First-principles data

formula & symmetry & theory & E$_{form}$ [eV per atom] \\
\hline
Ta3VW2C3 & P3m1 & PET-OMat-S (machine-learned potential) & -0.40 \\
NbRuCu2 & P4/mmm & LDA & -0.01 \\
Cs2KOBr & P4/mmm & HSE06 & -1.33 \\
niobium vanadium tungsten silicide (NbVWSi$_{6}$) & Fmm2, #42 & r2SCAN+SOC & -0.36 \\
barium zinc silicide (BaZn$_{3}$Si) & I4mm, #107 & SCAN & -0.27 \\
lithium sulfide (LiS$_{8}$) & C2/m, #12 & BEEF-vdW & -0.17 \\
BaSrMgMoO$_{6}$ & F$\bar{4}$3m, #216 & r²SCAN & -2.89 \\
TiWZn4 & F-43m & MACE-MPA-0 (machine-learned potential) & -0.02 \\